Calculated properties

Formula; Space group; System; Method; Remark; Result
HfFe2Ge(110) slab; Fm-3m, No. 225; 8.4 Å film; r²SCAN; doubtful; work function 3.96 eV
Ca3Ag8; Im-3m, No. 229; -; r²SCAN; -; unit-cell parameter a 9.923 Å
CaY2Al9; R-3m, No. 166; Hf atom occupying a Ca lattice site, 1 in 4; r²SCAN; -; substitution energy 1.15 eV
IrAsTe; Pca2_1, No. 29; -; rev-vdW-DF2; doubtful: it includes the strain energy of another functional's geometry; heat of formation -0.40 eV/atom
LaAg4; Cmcm, No. 63; -; SOGGA; -; cell volume per atom 21.6 A^3/atom
PdNiCu2(11-20) slab; R-3m, No. 166; 5.2 Å film; r²SCAN; -; net magnetization 0.15 μB/atom
thortveitite-type In2Si2O7; -; Sb atom occupying an In lattice site, 1 in 10; DD-RSH-CAM; -; "calculated maximum bandgap in the neighbourhood of the Fermi energy 4.876 eV; calculated energy gap between occupied and unoccupied states 4.876 eV"
cubic TiAl3; -; -; r²SCAN; -; "density of states within about 0.2 eV of the Fermi energy 0.558 states/eV per atom; ⟨v_F⟩ 5.277 10⁵ m/s"
La8Bi2As3PTe2; C2/m, No. 12; -; r²SCAN; -; cell volume per atom 32.2 A^3/atom
LiNbO3-type ZnSnO3; -; vanadium atom occupying a Sn lattice site, 1 in 8; PBEsol; doubtful: the k-mesh, or the interpolation on it, may be too coarse; "M_tot per cell 0.924 Bohr magnetons; maximum site-projected spin moment 0.881 Bohr magnetons"
InFe2Co9N3; P-3m1, No. 164; -; PBEsol; -; heat of formation -0.10 eV/atom
CdHgZnSe3; P3m1, No. 156; neutral Se-on-Hg antisite defect (site 1 of 2), 36-atom cell; r2SCANh; -; "calculated maximum bandgap in the neighbourhood of the Fermi energy 1.315 eV; calculated energy gap between occupied and unoccupied states 1.315 eV"